| Compound | Space group | Theory | Remark | ΔE_mix vs. P21/m SnS and P21/m SnSe [meV per atom] |
|---|---|---|---|---|
| ordered SnSe₀.₅S₀.₅ | Pm | HSE06 | doubtful: it includes the strain energy of another functional's geometry | 4.518 |